At the r2SCAN+D3(BJ)-ATM level, the (101̄1) surface of C3 V4 [R3̄m] (12.5 Å film) shows an electronic density of states near the Fermi level (within about 0.2 eV) of 0.519 states/eV per atom. At the r2SCAN level, the (1 1 0) surface of C5 Hf2 Nb1 Ta2 [I4/mmm] (9.0 Å film) shows an electronic density of states near the Fermi level (within about 0.2 eV) of 0.196 states/eV per atom. At the LDA level, the (1 0 0) surface of Mg1 Pt2 Sc2 [P4/mbm] (7.5 Å film) (remark: doubtful) shows an electronic density of states near the Fermi level (within about 0.2 eV) of 0.747 states/eV per atom. According to r2SCAN, the (112̄0) surface of Au1 Ga1 [P6₃/mmc] (9.6 Å film) has an electronic density of states near the Fermi level (within about 0.2 eV) of 0.399 states/eV per atom.